compound; symmetry; functional; N(E) within ~0.2 eV of E_F [states/eV per atom]; ⟨v_F⟩ [10⁵ m/s]
InSn; Pmmn; HSE06; 0.412; 12.14